hexagonal close-packed Al, Bi substituting for Al, 1 in 48; GGA-PBE (remark: doubtful: it includes the strain energy of another functional's geometry); energy of substitution: 1.43 eV
FeCoPt in #44, (100)-oriented surface, film 5.3 angstroms in thickness; MACE-MPA-0 (machine-learned potential); E_surf: 2.04 J m-2
sinoite (disilicon dinitride oxide), sulfur at the nitrogen position (S(N)), 1 out of 12; GGA-PBE; net magnetic moment of the simulation cell (spin only): 1 Bohr magnetons; maximum local spin moment: 0.110 Bohr magnetons
rhombohedral bismuth in #166, (101̄1)-oriented surface, film 11.3 angstroms in thickness; GGA-PBE; E_surf: 0.27 J m-2; vs experimental value: Bi (phase not stated): mean surface energy = 0.5 J/m² (513 K)
AuAg7 in Pmm2, neutral Au vacancy, 32-atom cell; GGA-PBEsol; average outward breathing displacement of the defect's nearest neighbours: -0.037 Å; maximum host-atom displacement Δr_max: 0.049 Å
TaNbC₂ in #12; SevenNet-0 (machine-learned potential) (remark: without LO-TO splitting); highest-frequency Γ mode without LO–TO splitting: 556 cm⁻¹
Cd₄HgTe₅ in #44; Stillinger-Weber (force field); lowest q = 0 optical phonon frequency ν_opt (minus sign if imaginary): 39.80 cm⁻¹
Li₆AgZn in #166, neutral silver-on-zinc antisite defect (Ag(Zn)), 32-atom supercell; GGA-PBEsol; average outward breathing displacement of the defect's nearest neighbours: 0.008 Å; maximum host-atom displacement Δr_max: 0.008 Å